Calculated properties

Task: estimate the PBE0 result for orthorhombic Ca1 Cd1 F4 in Cmmm.
Answer: calculated band gap 7.40 eV

Task: estimate the PET-OMat-S (machine-learned potential) result for ErHf2Zr in Pmm2.
Answer: shear modulus (Hill average) 56.49 GPa, Young's modulus (Hill average) 137.7 GPa, Poisson's ratio (Hill average) 0.219, longitudinal speed of sound in a polycrystal 3.853 km/s, transverse speed of sound in a polycrystal 2.311 km/s and elastic Debye temperature 263.3 K

Q: What does GFN1-xTB (tight binding) give for wurtzite aluminum phosphide (+2% biaxial strain in the (0001) plane)?
A: The volume is 22.2 Å³ per atom.

Task: estimate the PET-MAD-S 1.6 (machine-learned potential) result for monoclinic ordered Ta0.2Nb0.8N in Cm (-1.5% biaxial strain in the (001) plane).
Answer: volume 10.7 Å³ per atom

Task: estimate the DFT-LDA result for trigonal C3 Ta2 W1 in P-3m1.
Answer: calculated band gap 0.00 eV

Task: estimate the PBEsol+D3(BJ)-ATM result for Al2PAs in P3m1.
Answer: calculated band gap 1.48 eV

Task: estimate the MACE-MPA-0 (machine-learned potential) result for GdCo4B4 in P42/nmc (+2.4% uniaxial strain along [110]).
Answer: energy relative to the unstrained cell 5.872 meV/atom and uniaxial stress, positive in tension 8.075 GPa

Q: What does MACE-MPA-0 (machine-learned potential) give for a sheet of tungsten disulfide (WS2) (+3% uniaxial strain along a shortest lattice vector)?
A: The energy relative to the unstrained cell is 6.831 meV/atom and the uniaxial stress, positive in tension is 2.299 N/m.

Task: estimate the DFT (PBEsol) result for WMoGeSi3 in Amm2 (remark: doubtful).
Answer: density of states within about 0.2 eV of the Fermi level 0.115 states/eV per atom

Task: estimate the r2SCAN+rVV10 result for Cr2OTeBr2 in Pmm2.
Answer: magnetic moment 1.09 μB per atom

Q: What does DFT (r2SCAN) give for orthorhombic ordered Cu2S0.5Se0.5 in Amm2 (remark: doubtful: so small a gap may close between the k-points)?
A: The calculated band gap is 0.09 eV.

Q: What does DFT (PBEsol) give for trigonal ordered CoNiSi0.5Ge0.5 in P3m1 (at 2.5 GPa)?
A: The density of states within about 0.2 eV of the Fermi level is 0.753 states/eV per atom, the spin polarisation near the Fermi level is -5.14 % and the largest spin moment on one atom is 0.073 μB.

Task: estimate the DFT (PBEsol) result for alpha-molybdenum diboride (-1% biaxial strain in the (0001) plane).
Answer: density of states within about 0.2 eV of the Fermi level 0.480 states/eV per atom, mean Fermi velocity 6.575 10⁵ m/s, energy relative to the unstrained cell 2.878 meV/atom and mean in-plane stress, positive in tension -5.207 GPa

Task: estimate the PBEsol+U result for a sheet of Cl2 Cr1 Ga1 S2 (remark: doubtful).
Answer: electron affinity 6.04 eV

Task: estimate the DFT (PBE) result for monoclinic Ag3 Cu2 Ni1 Sn2 in Pm (-0.75% biaxial strain in the (001) plane).
Answer: longest distance from Cu to its first shell of neighbours 3.069 Å and strain normal to the (001) plane 1.000 %

Task: estimate the DFT (PBE) result for trigonal Co1 Lu4 Ni2 in P-3.
Answer: lattice constant a 11.04 Å and lattice constant c 3.989 Å

Q: What does DFT (PBE) give for orthorhombic Be1 O2 Zn1 in Pmn21?
A: The lattice constant a is 2.937 Å, the lattice constant b is 5.402 Å, the lattice constant c is 4.724 Å, the density is 4.714 g/cm³, the mean distance to the nearest neighbour is 1.732 Å and the shortest distance from Be to its first shell of neighbours is 1.623 Å.

Q: What does DFT-LDA give for PbSi5C6 in P3m1 (remark: doubtful: the gap is so narrow that the bands may be crossed or inverted)?
A: The calculated smallest direct gap is 0.870 eV.

Q: What does DFT (r2SCAN) give for monoclinic Co2 Ni1 Ru1 Si8 in C2/m (-1% biaxial strain in the (100) plane)?
A: The density of states within about 0.4 eV of the Fermi level is 0.328 states/eV per atom, the energy relative to the unstrained cell is 2.475 meV/atom and the mean in-plane stress, positive in tension is -3.107 GPa.

Q: What does GFN1-xTB (tight binding) give for rhombohedral ordered InP0.8Sb0.2 in R3m (+2% biaxial strain in the (11-20) plane, other dimensions held)?
A: The energy relative to the unstrained cell is 9.336 meV/atom and the mean in-plane stress, positive in tension is 2.594 GPa.

Task: estimate the DFT (r2SCAN) result for monoclinic C1 N1 Nb1 W1 in Pm.
Answer: calculated band gap 0.00 eV

Task: estimate the PBE0@PBE result for trigonal ordered In0.125Ga0.875Se0.875S0.125 in P3m1 (+2% uniaxial strain along [11-20]).
Answer: calculated band gap 1.92 eV

Q: What does revPBE give for orthorhombic Mo1 O8 Ti2 V1 in Cmm2?
A: The magnetic moment is 0.25 μB per atom.

Task: estimate the DFT (PBEsol) result for cubic ordered BaZr0.5Ti0.5O3 in Fm-3m (+1.5% biaxial strain in the (001) plane).
Answer: density 6.133 g/cm³, mean distance to the nearest neighbour 2.177 Å, shortest distance from Ti to its first shell of neighbours 1.955 Å, longest distance from Ti to its first shell of neighbours 2.012 Å and strain normal to the (001) plane -0.864 %